First-principles data

* atomic N on acac-precovered Rh(111) (1.9 acac/nm²), 1.57 nm² cell, acac: acetylacetonate: r2SCAN+rVV10//rev-vdW-DF2 (remark: the same calculation in rev-vdW-DF2 missed its lab check on clean surfaces; the slab's lower magnetic state isn't used; the clean surface's cell may differ in width) change in adsorption energy relative to the clean surface (positive = weaker binding) 0.00 eV